{"formula": "monoclinic NiPdPt₆Ge₄", "sg": "Pm", "xc": "SOGGA", "remark": "doubtful: it relaxed to a cell whose proportions differ from the given one's by over 8%", "volume per atom [Å^3/atom]": 14.7}
{"formula": "trigonal LaPt₄Ni", "sg": "P3̄1m", "case": "neutral La monovacancy (VLa) (next to 18 Pt), 36-atom supercell", "xc": "DFT-PBEsol", "density of states N(E) averaged over approximately E_F ± 0.4 eV [states/eV per atom]": 0.793}
{"formula": "orthorhombic LaSeCl (100)", "sg": "Pnma", "case": "11.3-Å-thick slab", "xc": "r2SCAN+SOC", "remark": "doubtful: it includes the strain energy of another functional's geometry", "surface energy γ [J m⁻²]": 0.71}
{"formula": "RbNiBr3", "sg": "P63/mmc", "case": "(11-20) surface, 14.5 Å film", "xc": "DFT-HSE06", "remark": "not the ground state", "surface energy γ [J m⁻²]": 0.12}
{"formula": "VWMoGe6", "sg": "Fmm2", "case": "(100) surface, 9.3 Å film", "xc": "DFT-r2SCAN", "density of states N(E) averaged over approximately E_F ± 0.2 eV [states/eV per atom]": 0.553, "spin polarisation in the vicinity of the Fermi level [%]": -2.50, "maximum atom-resolved spin moment [μB]": 2.306}
{"formula": "NaBi2TaO6", "sg": "R3", "case": "W substituting for Ta, 1 in 4", "xc": "BEEF-vdW", "remark": "doubtful: it includes the strain energy of another functional's geometry", "energy of substitution [eV]": 3.72}
{"formula": "HfPtPd2", "case": "(100) film, about 10 Å thick ({110} on the underlying tetragonal axes)", "xc": "DFT-PBEsol", "workfunction [eV]": 4.39}
{"formula": "tetragonal TaW₂Mo₅", "sg": "I4/mmm", "case": "neutral Mo on the W site (MoW), 32-atom supercell", "xc": "rev-vdW-DF2", "density of states N(E) averaged over approximately E_F ± 0.4 eV [states/eV per atom]": 0.500}
{"formula": "tetragonal MnNi₂Al₃", "sg": "P4/mmm", "case": "Hg dopant on an Al site (HgAl) (13-fold site), 1 out of 12", "xc": "DFT (LDA)", "density of states N(E) averaged over approximately E_F ± 0.4 eV [states/eV per atom]": 0.517, "spin polarisation in the vicinity of the Fermi level [%]": -6.85, "net spin magnetisation per cell [μB]": 11.02, "maximum atom-resolved spin moment [μB]": 2.966}
{"formula": "NiS6F2", "sg": "P-1", "xc": "DFT-HSE06", "remark": "doubtful: it includes the strain energy of another functional's geometry", "enthalpy of formation [eV per atom]": -0.54}
{"formula": "ZrCo4Pd", "sg": "F-43m", "case": "neutral C interstitial, 24-atom cell", "xc": "DFT-r2SCAN", "maximum host-atom displacement Δr_max [Å]": 0.396}
{"formula": "rhombohedral Ga₅Al₃N₄P₄", "sg": "R3m", "case": "C dopant on a N site (CN) (site 2 of 4), 1 out of 12", "xc": "SCAN+rVV10", "computed energy gap between occupied and unoccupied states [eV]": 0.000}
{"formula": "CdInSbSe", "sg": "R3m", "case": "(11-20) surface, 13.4 Å film", "xc": "DFT-HSE06", "ionization energy [eV]": 5.31}
{"formula": "tetragonal KLaTi₂O₆", "sg": "P4/mmm", "case": "N dopant on an O site (NO) (site 2 of 3), N doping level: 16.7%", "xc": "DFT-r2SCAN", "remark": "doubtful", "maximum atom-resolved spin moment [μB]": 0.555}
{"formula": "hexagonal MgCu₆Zn₆ (101̄1)", "sg": "P6/mmm", "case": "11.4-Å-thick slab", "xc": "DFT-r2SCAN", "workfunction [eV]": 4.50}
{"formula": "orthorhombic SrN₆ (010)", "sg": "Fddd", "case": "8.6-Å-thick slab", "xc": "DFT-HSE06", "average distance from each atom to its closest neighbor [Å]": 1.372, "film thickness t from the outermost nuclear positions [Å]": 7.066, "minimum distance between any two atoms [Å]": 1.156}
{"formula": "AgIBr2", "sg": "C2/m", "xc": "DFT-HSE06", "computed bandgap energy [eV]": 1.38}
{"formula": "monoclinic Cr₂MnZnF₈ (100)", "sg": "C2/m", "case": "6.8-Å-thick slab", "xc": "HISS", "remark": "not the ground state", "maximum atom-resolved spin moment [μB]": 4.351}
{"formula": "hexagonal Hf₃C₂Sb", "sg": "P6₃/mmc", "xc": "DFT-HSE06", "density of states N(E) averaged over approximately E_F ± 0.4 eV [states/eV per atom]": 0.261}
{"formula": "orthorhombic B₅PAs₂Sb₂", "sg": "Imm2", "xc": "DFT-PBEsol", "remark": "without LO-TO splitting", "highest-frequency Γ mode without LO–TO splitting [cm-1]": 707}
{"formula": "tetragonal Pd₈Sn (110)", "sg": "I4/mmm", "case": "5.9-Å-thick slab", "xc": "vdW-DF-C09", "surface energy γ [J m⁻²]": 2.16}
{"formula": "tetragonal Zr₂AgSe₄", "sg": "I4₁/amd", "case": "Au dopant on an Ag site (AuAg), 1 out of 4", "xc": "DFT-HSE06", "energy of substitution [eV]": 0.54}
{"formula": "MoWCo4Ni2", "sg": "Cmmm", "xc": "DFT (LDA)", "density of states N(E) averaged over approximately E_F ± 0.4 eV [states/eV per atom]": 1.149, "enthalpy of mixing ΔH_mix from the I4/mmm end members WCo₂Ni and MoCo₂Ni [meV per atom]": -0.049}
{"formula": "rhombohedral CaGe₂P₂", "sg": "R3̄m", "xc": "DFT (LDA)", "volume per atom [Å^3/atom]": 19.6}
{"formula": "monoclinic Ni₇Cu₃ (110)", "sg": "C2/m", "case": "10.1-Å-thick slab", "xc": "HSEsol", "remark": "doubtful", "workfunction [eV]": 4.29}
{"formula": "tetragonal AuAg₃", "sg": "I4/mmm", "case": "Cu dopant on an Au site (CuAu), 1 out of 8", "xc": "DFT-HSE06", "density of states N(E) averaged over approximately E_F ± 0.4 eV [states/eV per atom]": 0.234}
{"formula": "tetragonal Mn₂Co₄SnPb", "sg": "P4/mmm", "xc": "r2SCAN+rVV10", "magnetic moment [μB/atom]": 1.33}
{"formula": "NpAsS", "sg": "P4/nmm", "xc": "DFT-r2SCAN", "density of states N(E) averaged over approximately E_F ± 0.2 eV [states/eV per atom]": 0.530, "spin polarisation in the vicinity of the Fermi level [%]": 70.92, "maximum atom-resolved spin moment [μB]": 3.779}
{"formula": "PtCu2", "case": "(001) film, about 11 Å thick, with Fe for the outermost Cu", "xc": "HSEsol", "density of states N(E) averaged over approximately E_F ± 0.2 eV [states/eV per atom]": 0.305, "spin polarisation in the vicinity of the Fermi level [%]": -23.59, "maximum atom-resolved spin moment [μB]": 3.720}
{"formula": "RbFeSe2", "sg": "C2/c", "case": "Cl substituting for Se, 1 in 16", "xc": "SCAN0", "computed largest gap near E_F [eV]": 3.202, "computed energy gap between occupied and unoccupied states [eV]": 3.202, "net spin magnetisation per cell [μB]": 1, "maximum atom-resolved spin moment [μB]": 3.859}
{"formula": "cubic BaAgSi", "sg": "P2₁3", "xc": "DFT-r2SCAN", "length of lattice vector a [Å]": 6.905, "calculated density [g cm⁻³]": 5.514, "average distance from each atom to its closest neighbor [Å]": 2.789, "minimum distance between any two atoms [Å]": 2.501}
{"formula": "monoclinic ordered W₀.₆Mo₀.₄S₂", "sg": "Cm", "xc": "rVV10", "remark": "doubtful", "conduction-band effective mass [m_0]": 0.71}